crystal & symmetry & system & method & V(host + one Na atom) − V(host) [Å^3] & change in total magnetization of the cell upon insertion of one Na atom [μ_B] \\
\hline
CdZn$_3$Te$_4$ & P$\bar{4}$3m, #215 & Na in an interstitial position (Na$_{\mathrm{i}}$) & r2SCAN+rVV10 & 26.1 & 0.00 \\
keatite (SiO$_2$) & P4$_3$2$_1$2, #96 & Na in an interstitial position (Na$_{\mathrm{i}}$) & DFT (r2SCAN) & 38.3 & 0.00 \\